Calculated properties

| crystal | case | theory | remark | ¹⁷O QCC (C_Q) [MHz] | quadrupole asymmetry parameter η |
|---|---|---|---|---|---|
| amorphous InGaZnO4 of low density (5.24 g/cm³) | O atom (bonded to 2 In, 1 Ga and 1 Zn at 1.87 to 2.27 Å), defect-free, quenched sample 4 | r2SCAN meta-GGA | such values missed their lab check; a learned potential made the glass | -3.06 | 0.44 |